Calculated properties

At the DFT (PBEsol) level, Mg substituting for Al at the (101)[010] symmetric tilt grain boundary in θ-CuAl2 (one solute atom per 0.92 nm²) (remark: not checked against measurements; a lower structure of the clean boundary exists) shows a segregation energy from a substitutional site in bulk CuAl2 (negative if bound) (most stable site) of -0.27 eV.
According to ωB97M-V//PBE0-D3(BJ), the gas-phase reaction FeCpEt(CO)2 → FeCp(CO)2 + Et (remark: unsure, as CCSD(T) disagrees) has a bond dissociation enthalpy at 298 K of 166.9 kJ/mol, a Gibbs energy of reaction at 298 K and 1 bar of 106 kJ/mol, a Gibbs energy of reaction at 500 K and 1 bar of 64 kJ/mol and a Gibbs energy of reaction at 700 K and 1 bar of 23 kJ/mol.
According to DFT (r2SCAN), an O atom (bonded to 2 In and 1 Zn; 3.23 Å from the defect) at an O vacancy (charge 0; the missing O was bonded to 2 In and 2 Zn; nearest metals Zn at 1.6 Å, Zn at 1.8 Å, In at 1.9 Å, In at 2.8 Å and Zn at 2.9 Å) in a-InZnO (In:Zn = 1:3) (remark: such values missed their lab check; a learned potential made the glass) has a quadrupole coupling C_Q of ¹⁷O of -3.01 MHz and a field-gradient asymmetry η of 0.88.
At the PBE0-D3(BJ) level, the gas-phase reaction V(NiPr2)4 → VH(NiPr2)3 + iPrN=CMe2 shows a magnitude of the transition state's imaginary frequency of 329 cm-1, a C-H distance in the transition state (breaking bond) of 1.668 Å, a V-N distance in the transition state (breaking bond) of 2.512 Å and a V-H distance in the transition state (forming bond) of 1.683 Å.
At the hybrid DFT (HSE06) level, a S substitutional on O in bixbyite indium oxide (spin-polarized, total moment 0 μB at charge state +2 and 1 μB at charge state +1) (remark: one charge is never the lowest (negative U); the host also self-traps holes; such barriers missed their lab check, and real ones can be far lower) shows a classical capture barrier from the configuration-coordinate curves (hole capture at charge +1) of 0.02 eV.
According to transition-state theory on rev-vdW-DF2//r2SCAN+rVV10, the reaction SiCl2(g) + H* → SiHCl2* (insertion in a surface bond) at a surface Si atom on H-terminated Si(001)-(2×1) with one subsurface P atom directly below the reaction site (surface supercell of 2.36 nm²) (remark: not checked against measurements; a barrierless path may exist; its electronic state is in doubt; other bonds change too) has a log10 of the rate of crossing the barrier in s⁻¹ (from the gas at 1 Torr, per free site, 400 °C) of 3.6, a log10 of the rate of crossing the barrier in s⁻¹ (from the gas at 1 Torr, per free site, 600 °C) of 3.2, a log10 of the rate of crossing the barrier in s⁻¹ (from the gas at 1 Torr, per free site, 800 °C) of 3.0 and a log10 of the rate of crossing the barrier in s⁻¹ (from the gas at 1 Torr, per free site, 1000 °C) of 2.9.
At the B3LYP-D4/C-PCM level, the aqueous cleavage of the Mo-O bond of MoO2(OH)-OMoO2OH (a cluster model of MoO3) by HF2⁻ with NH4⁺ (3 further explicit waters, etchant at 1 mol/L, its parts already together, a path on which the metal first binds the new group) (remark: this method missed its lab check; the metal has fewer neighbors than in many solids, so may react far more easily than its film; the metal may hold too few waters; ωB97M-V's barriers on metals are below measured ones; forms with a further bridge, which can be much lower, were left out) shows a Gibbs energy rise at 25 °C (between the two points that set ωB97M-V's barrier) of -9.5 kJ/mol.
According to r2SCAN with HSE06 band edges, an In substitutional on Mg in rutile magnesium fluoride [P4_2/mnm, No. 136] (remark: the host's gap may be too narrow; this method missed its lab check) has a transition level above valence band (+1/0) of 6.67 eV, a transition level below conduction band (+1/0) of 2.79 eV, a transition level above valence band (0/-1) of 7.00 eV and a transition level below conduction band (0/-1) of 2.46 eV.
According to r2SCAN+rVV10, a P4mm PbTiO3(001) ferroelectric capacitor with SrO-terminated SrRuO3(001) top and bottom electrodes in short circuit (13 cation planes thick, ending in TiO2, cubic perovskite SrRuO3 strained to fit the film, abrupt single-domain model, polarity named as it started, planes counted from the interface that the polarization points away from) (remark: not checked against measurements; the film lost most of its polarization as it relaxed) has a density of states at the Fermi level in cation plane 1 of 0.011 per eV per cation, a density of states at the Fermi level in cation plane 2 of 0.0015 per eV per cation, a density of states at the Fermi level in cation plane 3 of 0.00016 per eV per cation, a density of states at the Fermi level in cation plane 4 of 4e-05 per eV per cation, a density of states at the Fermi level in cation plane 5 of 1.6e-05 per eV per cation and a density of states at the Fermi level in cation plane 6 of 1e-06 per eV per cation.
At the ωB97M-V/SMD//B3LYP-D4 level, HF2⁻ attack on a NbO(OH)2-ONbO(OH)2 cluster representing Nb2O5 with Nb–O bond rupture in aqueous medium (plus 3 explicit H2O, etchant conc. 1 M, route beginning with attachment of the incoming group to the metal) (remark: this method missed its lab check; the metal has fewer neighbors than in many solids, so may react far more easily than its film; the metal may hold too few waters; ωB97M-V's barriers on metals are below measured ones; forms with a further bridge, which can be much lower, were left out) shows a gas-phase electronic part of the Gibbs energy barrier at 25 °C of -11.7 kJ/mol, a continuum solvation part of the Gibbs energy barrier at 25 °C of 65.5 kJ/mol, a zero-point part of the Gibbs energy barrier at 25 °C of -6.7 kJ/mol, a thermal enthalpy part of the Gibbs energy barrier at 25 °C of -1.0 kJ/mol and an entropic (-TΔS) part of the Gibbs energy barrier at 25 °C of 0.4 kJ/mol.
According to HSE06 (relaxed in HSE06) + transition-state theory with r2SCAN prefactors, an O vacancy with two H inside, in non-crystalline Ga2O3 (site-averaged) (remark: a learned potential made the glass; not checked against measurements) has a log10 of the lowest-barrier hop's rate per second (charge 0, from two H on metals to H2, at 100 °C) of -5.3, a log10 of the lowest-barrier hop's rate per second (charge 0, from two H on metals to H2, at 250 °C) of -0.1 and a log10 of the lowest-barrier hop's rate per second (charge 0, from two H on metals to H2, at 400 °C) of 2.9.
At the HSE06 on r2SCAN geometries level, an O atom (bonded to 2 In, 1 Ga and 1 Zn; 2.93 Å from the defect) at an O vacancy holding one H (charge -1; as H on metal; the missing O was bonded to 2 In and 1 Zn; nearest metals In at 1.4 Å, In at 2.4 Å, Zn at 2.6 Å, Ga at 3.1 Å and In at 3.7 Å) in InGaZnO4 (amorphous, low density, 4.75 g/cm³) (remark: such values missed their lab check; a learned potential made the glass; metals trap two of the electrons, and in HSE06 such forms are almost never as stable as charge +1) shows a quadrupole coupling C_Q of ¹⁷O of 3.44 MHz.
At the r2SCAN+rVV10 level, the reaction Ru(EtCp)2 → C14H17Ru* + H* (by C-H scission; Ru(EtCp)2 = bis(ethylcyclopentadienyl)ruthenium) at a full inhibitor layer of ethanol (bound by EtOH → C2H5O* + ½ H2; 5.4 per nm²) on clean Co(0001) (supercell area of 1.47 nm²) (remark: not checked against measurements; an unconfirmed saddle; the inhibitors move aside, over an unknown barrier) shows a transition-state energy (relative to the separated reactants) of 1.86 eV, an activation barrier (from the adsorbed state) of 2.49 eV and a shift of the transition-state energy by the inhibitor (inhibited less uninhibited surface, each at its best site) of 2.47 eV.
According to hybrid DFT (HSE06), interstitial B in zinc-blende SiGe [F-43m] (an ordered alloy, net spin 0 μB at charge +1 and 1 μB at charge 0, in a metastable form at charge 0) (remark: one charge is never the lowest (negative U); from an extrapolated curve; such barriers missed their lab check, and real ones can be far lower) has a classical capture barrier from the configuration-coordinate curves (electron capture at charge +1) of 0.01 eV, a Marcus capture barrier (electron capture at charge +1) of 0.02 eV and a Marcus capture barrier (hole capture at charge 0) of 1.16 eV.
According to PBEsol on rescaled r2SCAN geometries, a free-standing 0.62 nm thick (010) film of TiSi2 [Fddd] (with a the shortest axis and c the longest, 9 atomic layers, both faces Si-terminated and cut 0.72 Å above the next Ti layer) has a density of states at the Fermi level of 0.611 states/(eV atom).
At the ωB97X-V level, the gas-phase addition of BH3 to RuOF4 to form RuH(BH2O)F4 (remark: spin-contaminated; a species has a lower, rearranged form) shows a Hirshfeld charge on the Ru in the product of 0.82 e and a Hirshfeld charge on the B in the product of 0.25 e.
At the ωB97M-V/C-PCM//B3LYP-D4 level, the bond-cleaving attack of water, assisted by F⁻, on the Si–N bond of the Si3N4 cluster model Si(NHSiH3)3-NH2 in the aqueous phase (3 additional explicit water molecules, 1 M etchant, associative mechanism) (remark: this method missed its lab check; in ωB97M-V/SMD it lies below a neighboring minimum, so is no barrier from that side) shows a Gibbs energy of the second transition state relative to the separated reactants (Si-N breaks, 25 °C) of 12.8 kJ/mol.
According to DFT (r2SCAN), aluminum nitride [P6_3mc, No. 186] (hexagonal wurtzite, hydrostatic pressure held at 8 GPa, shear in the (0001)[1-100] system, other stresses kept at their hydrostatic values, stress and strain zeroed after pressurization) has a shortest Al-N distance (among the unstrained crystal's neighbours, at the highest stress) of 1.84 Å and a longest Al-N distance (among the unstrained crystal's neighbours, at the highest stress) of 1.94 Å.
At the hybrid DFT (HSE06) level, an O atom (bonded to 2 Si at 1.61 to 1.63 Å with an angle of 147°; 2.6 Å into the amorphous SiO2 from the Si/SiO2 interface at the channel's lower face) in a stack of ZrO2/SiO2 on Si(001) (remark: one small model of the interface) shows an intrinsic-atomic-orbital (IAO) charge of O (ground state) of -0.92 e.
At the ωB97M-V//ωB97X-D3(BJ) level, the gas-phase dissociative electron attachment e⁻ + B(OiPr) → B⁻ + OiPr (remark: not checked against measurements) shows a thermochemical threshold energy at 0 K of 6.08 eV.
At the ωB97M-V//ωB97X-D3(BJ) level, e + Ta(O)H → O + TaH+ + 2e (dissociative ionization, gas phase) (remark: not checked against measurements; a ground state's spin is unsure) shows a thermochemical threshold energy at 0 K of 15.13 eV.
According to rev-vdW-DF2//r2SCAN+rVV10, the reaction [C5H7O2]* + TiCl4 → Cl* + [C5H7O2]TiCl3* at a full inhibitor layer of acetylacetone (enol) (bound by Hacac → C5H7O2* + ½ H2; 3.4 per nm²) on clean TiN (100) facet (supercell area of 1.78 nm²) (remark: not checked against measurements; in the adsorbed product the ligand only bridges to the surface; other bonds change too) has a reaction energy (from the separated reactants to the adsorbed products) of -0.13 eV.
According to LAK on r2SCAN geometries, a Zn atom (bonded to 3 O; to 4 O without the defect; 2.28 Å from the defect) at an O vacancy holding one H (charge +1; as H on metal; the missing O was bonded to 1 Ga and 2 Zn; nearest metals Zn at 1.9 Å, Ga at 1.9 Å, Zn at 2.3 Å, Zn at 3.5 Å and In at 3.6 Å) in amorphous indium gallium zinc oxide with an atomic ratio of In:Ga:Zn = 1:1:4 (remark: such values missed their lab check; a learned potential made the glass) has a quadrupole coupling C_Q of ⁶⁷Zn of 47.3 MHz.
According to rev-vdW-DF2 on r2SCAN+rVV10 geometries, one Au atom on a free-standing 1H-MoSe2 sheet with an isolated Mo vacancy (remark: not checked against measurements; leaving the opening costs more) has a barrier to pass through the sheet from where it lands of 0.01 eV.